Formula & Symmetry & Case & Theory & Remark & Result \\
\hline
(100) crystal plane of beta-phase ZrF$_4$, as a surface & - & reaction Zr(C2H5)2* + F* + Zn(C2H5)2(g) → Zr(C2H5)3* + ZnF(C2H5)(g) at a top Zr atom (originally bonded to 6 F), 1.54 nm² cell & r2SCAN+rVV10 & not checked against measurements & reaction energy of the ligand's uptake 2.38 eV \\
the gas-phase dissociation RuH2(PF3)3⁻ → RuH(PF3)3 + H⁻ & - & - & ωB97M-V//ωB97X-D3(BJ) & not checked against measurements & dissociation energy at 0 K 4.58 eV \\
amorphous indium zinc oxide (2:1 In:Zn) with one O replaced by N & - & at an O site originally bonded to In at 2.11 Å, In at 2.14 Å, In at 2.16 Å, Zn at 2.39 Å & HSE06 & a learned potential made the glass; not checked against measurements, and a related check on crystals missed; one site in one model & transition level above valence band (+1/-1) 1.91 eV \\
gas-phase ligand exchange ScCp3 + Al(CH3)3 → Sc(CH3)Cp2 + Al(CH3)2Cp & - & - & ωB97M-V//ωB97X-D3(BJ) & not checked against measurements & reaction enthalpy at 298 K 50.8 kJ/mol; Gibbs energy of reaction at 100 °C and 1 bar 34.9 kJ/mol; Gibbs energy of reaction at 200 °C and 1 bar 31.0 kJ/mol; Gibbs energy of reaction at 300 °C and 1 bar 27.3 kJ/mol; Gibbs energy of reaction at 400 °C and 1 bar 23.5 kJ/mol \\
1T-IrTe$_2$ & - & r2SCAN structure & r2SCAN + Boltzmann transport with a constant relaxation time & this method missed its lab check on Hall coefficients for a constant mean free path; without dispersion, so weakly bound layers or chains may lie too far apart; the mean Hall coefficient's sign depends on the scattering that is assumed & ordinary weak-field Hall coefficient at 295 K (negative if electron-like) (field along a) -0.263 ×10⁻¹⁰ m³/C; ordinary weak-field Hall coefficient at 295 K (negative if electron-like) (field along c) -0.113 ×10⁻¹⁰ m³/C; ordinary weak-field Hall coefficient at 295 K (negative if electron-like) (averaged over directions) -0.213 ×10⁻¹⁰ m³/C \\
antiparallel SnS$_2$/ZrS$_2$ heterobilayer (SnS$_2$ on top) sliding from AbC AcB to AbC BaC stacking & - & sites lettered from the bottom, anions in capitals, strained to a common lattice & LDA & not checked against measurements; the LDA lacks long-range dispersion & interlayer binding energy (in AbC AcB stacking) 11.92 meV/Å² \\
clean W(110) & - & recoil ejection of W from the surface, kick along the outward normal to the W atom, which has 10 W-W bonds to the surface and is outermost, 0.85 nm² cell at 0 K & RPBE on r2SCAN geometries & the same calculation in r2SCAN missed its lab check on differences between elements' cohesive energies; the free atom's calculated spin isn't the real one's & frozen-atom removal energy (to take neutral W far away with every atom frozen) 9.48 eV \\
LaIr$_4$B$_4$ & #86 & r2SCAN structure & r2SCAN with spin–orbit coupling & - & product ρλ of resistivity and mean free path (constant mean free path, along a) 66.3 ×10⁻¹⁶ Ω m²; product ρλ of resistivity and mean free path (constant mean free path, along c) 16.8 ×10⁻¹⁶ Ω m²; product ρλ of resistivity and mean free path (constant mean free path, from the conductivity's mean over directions) 33.4 ×10⁻¹⁶ Ω m² \\
Y$_3$Ir & #62 & r2SCAN structure, axes c < a < b & HSE06 & - & product ρλ of resistivity and mean free path (constant mean free path, along a) 42.6 ×10⁻¹⁶ Ω m²; product ρλ of resistivity and mean free path (constant mean free path, along b) 34.0 ×10⁻¹⁶ Ω m²; product ρλ of resistivity and mean free path (constant mean free path, along c) 27.8 ×10⁻¹⁶ Ω m²; product ρλ of resistivity and mean free path (constant mean free path, from the conductivity's mean over directions) 33.8 ×10⁻¹⁶ Ω m² \\
gaseous Sb(NMe2) & - & name: (dimethylamido)antimony & ωB97M-V//ωB97X-D3(BJ) & - & Sb 5p share of the extra electron's orbital in the relaxed anion 97 %; root-mean-square radius of the extra electron's orbital in the relaxed anion 2.0 Å \\
gas-phase ion-pair formation e⁻ + MeC≡CMe → CH3CCCH2⁺ + H⁻ + e⁻ & - & parent molecule: 2-butyne & ωB97M-V//ωB97X-D3(BJ) & not checked against measurements & thermochemical threshold energy at 0 K 10.86 eV \\
dehydrated surface of amorphous SiO$_2$ bearing strained, exposed Si centers and 1.4 free OH groups per square nanometer & - & reaction O-H* + RuO4 → O-RuO3(OH)*, 1.45 nm² cell & r2SCAN+rVV10 & one patch of a glass that a learned potential made; the slab has a lower form & Bader charge of the reacting H atom at the transition state 0.65 e; Bader charge of the reacting Ru atom at the transition state 2.44 e \\
Ru(0001), with a quarter layer of O in hcp hollows (2×2) & - & surface Ru atom (bonded to 9 Ru, and to Cl of the adsorbate; 1.2 Å below the adsorbate-free surface's top heavy atom; one of 2 alike) beside intact adsorbed MoO2Cl2, coverage 0.99 per nm² & r2SCAN ΔSCF on r2SCAN+rVV10 geometries & its lab check passed, but had no case like this; at best metastable, as a reacted form is lower & core-level Ru 3d5/2 binding energy (from the Fermi level, calibrated to one measured line) 279.70 eV; core-level Ru 3d5/2 binding-energy shift (relative to the substrate's own line) -0.30 eV; initial-state part of the Ru 3d5/2 shift (relative to the substrate's own line) -0.27 eV; final-state (screening) part of the Ru 3d5/2 shift (relative to the substrate's own line) -0.03 eV \\
cubic Y$_2$O$_3$ & - & cerium-on-yttrium substitution ($\mathrm{Ce_{Y}}$), on the 8a site with 6 O neighbours at a mean 2.28 Å & r2SCAN with HSE06 band edges & less sure for a partly filled d or f shell; the carriers may be the host's own; a charge may not be stable; the host's gap may be too narrow; not checked against measurements & transition level above valence band (0/-1) 5.33 eV; transition level below conduction band (0/-1) 0.32 eV \\
gas-phase ion-pair formation e⁻ + TiCl(OEt) → TiCl⁻ + OEt⁺ (rearranged) + e⁻ & - & - & PBE0-D3(BJ)//ωB97X-D3(BJ) & not checked against measurements & thermochemical threshold energy at 0 K 10.04 eV \\
gas-phase reaction SiFI3 → SiFI2 + I & - & - & ωB97M(2)//PBE0-D3(BJ) & - & reaction enthalpy at 298 K 293.5 kJ/mol \\
gaseous AlCl(NH2)2 & - & - & PBE0-D3(BJ) & - & Al-Cl distance (centre to ligand) 2.097 Å; Al-N distance (centre to ligand) 1.757 Å; intrinsic atomic orbital charge on the central Al 1.22 e; Bader charge on the central Al 2.44 e \\
cyclo[C(CH$_2$CH$_3$)(SiCl)CHCHCHCH](ad) → C2H5C5H4(ad) + SiCl(ad) step on the mixed Ru/Si termination of CsCl-type RuSi(110) & - & - & r2SCAN+rVV10//rev-vdW-DF2 & the same calculation in rev-vdW-DF2 missed its lab check & activation barrier from the adsorbed reactant 0.74 eV \\
dissociative electron ionisation of an isolated RuI$_4$ molecule into RuI$_3$⁺, atomic iodine and 2 outgoing electrons & - & - & r2SCAN-D4//ωB97X-D3(BJ) & not checked against measurements; includes a large, rough spin-orbit shift; a ground state's spin is unsure & thermochemical threshold energy at 0 K 10.04 eV \\
dissociation of VH$_3$ into VH$_2$ and H in the gas phase & - & - & CCSD(T)//ωB97X-D3(BJ) & not checked against measurements & bond dissociation energy at 0 K 2.30 eV \\
CHCHC(ads) on Si-terminated WSi$_2$(112), tetragonal phase & - & - & RPBE//rev-vdW-DF2 & the same calculation in rev-vdW-DF2 missed its lab check & formation energy (against CH4(g) and H2(g)) 3.93 eV \\
bare TiN(100) slab & - & reaction [CH3O]* + Ru(EtCp)2 → EtCp* + [CH3O]Ru(EtCp) (Ru(EtCp)2 = bis(ethylcyclopentadienyl)ruthenium) at a full inhibitor layer of trimethoxy(propyl)silane (bound by Si(nPr)(OMe)3 → SiC5H13O2* + CH3O*; 1.7 per nm²), less one molecule per cell,, 1.78 nm² cell, gas at 10 Pa & transition-state theory on r2SCAN+rVV10 & not checked against measurements; an unconfirmed saddle; its electronic state is in doubt; with estimated vibrations & log10 of the prefactor of the reaction from the adsorbed state in s⁻¹ (250 °C) 13.5; log10 of the rate constant of the reaction from the adsorbed state in s⁻¹ (250 °C) -9.3 \\
the aqueous cleavage of the Si-Cl bond of Si(SiH3)3-Cl (a cluster model of silicon after a halogen's etch) by HF & - & 3 further explicit waters, etchant at 1 mol/L, associative path & r2SCAN-D4/SMD//B3LYP-D4 & this method missed its lab check & Gibbs energy of the reactant complex relative to the separated reactants (25 °C) 28.4 kJ/mol; Gibbs energy of the first transition state relative to the separated reactants (Si-F forms, 25 °C) 31.7 kJ/mol; Gibbs energy of the intermediate relative to the separated reactants (adduct, 25 °C) 18.6 kJ/mol; Gibbs energy of the product complex relative to the separated reactants (25 °C) -4.3 kJ/mol \\
hydroxylated monoclinic ZrO2(-111), with 4.5 bridging OH per nm² & - & reaction O-H* + Hf(OtBu)4 → O-Hf(OtBu)3* + tBuOH (Hf(OtBu)4 = tetrakis(tert-butoxo)hafnium), 1.33 nm² cell, gas at 10 Pa & transition-state theory on HSE06-D3(BJ)//r2SCAN+rVV10 & r2SCAN+rVV10 missed its lab check on sticking probabilities; includes a rearrangement of the surface & log10 of the net rate per site in s⁻¹, ignoring competing reactions (150 °C) 4.1; log10 of the net rate per site in s⁻¹, ignoring competing reactions (250 °C) 4.0; log10 of the net rate per site in s⁻¹, ignoring competing reactions (350 °C) 4.0; log10 of the net rate per site in s⁻¹, ignoring competing reactions (450 °C) 4.0 \\
the aqueous cleavage of the Si-O bond of Si(CH(CH3)2)(OH)2-OSiH3 (a cluster model of a low-k film or a silane's monolayer) by HF with H3O⁺ & - & 3 further explicit waters, etchant at 1 mol/L, its parts already together, a second alternative to the lowest path found, associative path & ωB97M-V/C-PCM//B3LYP-D4 & this method missed its lab check; a structure keeps a stray imaginary mode & Gibbs energy barrier at 25 °C (largest rise from the reactants or any minimum reached first) 72.4 kJ/mol \\
gaseous SiMeBr3⁺ & - & doublet, cation of: tribromo(methyl)silane & ωB97X-D3(BJ) & - & zero-point energy 1.118 eV; lowest harmonic wavenumber 89 cm-1; highest harmonic wavenumber 3173 cm-1 \\
amorphous Si2N2O with 1.7 NH2, 3.4 OH and 3.4 NH per nm² & - & SnCl4 adsorbed, 1.18 nm² cell & rev-vdW-DF2//r2SCAN+rVV10 & not checked against measurements; one patch of a glass that a learned potential made; the slab has a lower form & molecular adsorption energy (negative if bound) -1.11 eV \\
gaseous WClBr2 & - & name: dibromochlorotungsten & PBE0-D3(BJ)//ωB97X-D3(BJ) & not checked against measurements; a ground state's spin is unsure & adiabatic ionization energy 8.03 eV \\
SiO$_2$ on the polar planes of SiC (4H polytype) & - & C atom (bonded to 1 H at 1.12 Å and 3 Si at 1.91 to 1.96 Å; bonded to the added H; 0.5 Å into the 4H-SiC from the interface at the C face (000-1) of 4H-SiC) at interstitial H (charge +1; at the interface at the C face (000-1) of 4H-SiC) in a stack & PBEsol ΔSCF on HSE06 geometries & atoms' shifts narrowly missed their lab check; one small model of the interface & core-level C 1s binding-energy shift (relative to the mean line inside the 4H-SiC without the defect) 1.91 eV; initial-state part of the C 1s shift (relative to the mean line inside the 4H-SiC without the defect) 1.76 eV; final-state (screening) part of the C 1s shift (relative to the mean line inside the 4H-SiC without the defect) 0.15 eV \\
unsupported 6-cation-layer HfO$_2$ (010) slab cleaved from the monoclinic P21/c phase & - & with 2 × (O replaced by NH) on each face per 26 Å² cell & r2SCAN on r2SCAN+rVV10 geometries & not checked against measurements; sensitive to the arrangement of H & magnitude of the difference between its faces' vacuum levels 0.00 eV \\
amorphous In-Ga-Zn oxide (In:Ga:Zn = 1:3:6) & - & O atom (bonded to 4 Zn; 3.58 Å from the defect) at interstitial H (charge -1; as a hydroxyl; nearest metals Ga at 2.4 Å, Zn at 2.5 Å, Zn at 2.6 Å, Zn at 2.7 Å and Ga at 2.9 Å) & LAK on r2SCAN geometries & such values missed their lab check; a learned potential made the glass; metals trap two of the electrons, and in HSE06 such forms are almost never as stable as charge +1; includes a lasting rearrangement of the glass & quadrupole coupling C_Q of ¹⁷O 0.69 MHz \\
wurtzite GaN & - & vacancy on the nitrogen sublattice neighboring a scandium-on-gallium substitution ($\mathrm{V_{N}}$–$\mathrm{Sc_{Ga}}$), net spin 0 μB at charge +1 and 1 μB at charge 0 & DD-r2SCAN & such barriers missed their lab check, and real ones can be far lower & Marcus capture barrier (electron capture at charge +1) 0.01 eV; classical capture barrier from the configuration-coordinate curves (hole capture at charge 0) 2.09 eV; Marcus capture barrier (hole capture at charge 0) 1.81 eV \\